DFT results

Ca3O4Zn (space group Cm, No. 8) by a photodiode's simulation (drift-diffusion, with HSE06's gap and AMSET on r2SCAN's bands) => photodetector bandwidth 2.70 GHz, bandwidth-efficiency product 2.70 GHz, photodiode saturation current density 225.1 A/cm², quantum efficiency η at λ = 248 nm 100 %
Ba3CoO5 (space group P4/ncc, No. 130) by DFT (r2SCAN) => maximum local magnetic moment 2.93 μB, saturation magnetic polarisation J_s 0.00 T, min(E_non-FM) − E_FM -3 meV per magnetic atom
BGeNaO4 (space group I-4, No. 82) by DFT (r2SCAN) => net magnetic moment μ 0.00 μB/atom
Au2InMg3 (space group Pmc21, No. 26) by DFT (r2SCAN) => intermediate principal plasma energy normalized to the largest 0.86, solar absorptivity of a planar surface 21 %, daylight transmittance at a film thickness of 200 nm 0.00 %, LSPR quality factor −ε′/ε″ (λ = 555 nm) 1.00, reflectance at 555 nm 73 %, reflectance difference between polarizations at 555 nm 12 points
AlCuTe4Zn2 (space group I-4, No. 82) by r2SCAN, of the electrons alone, at long wavelengths => birefringence δ 0.016, refractive index n 2.865
Ni2Ti3Zn3 (space group R-3m, No. 166), spin-orbit: if heavy by anisotropic Eliashberg theory in r2SCAN => r2SCAN superconducting critical temperature from the anisotropic Eliashberg equations with any spin–orbit coupling (SOC) correction applied 0.0 K
GeSc2Se (space group Cmcm, No. 63) by DFT (r2SCAN) => volume 19.7 Å^3/atom
Cd2Ge2As3P (space group C2) by DFT (r2SCAN) => B_0 64 GPa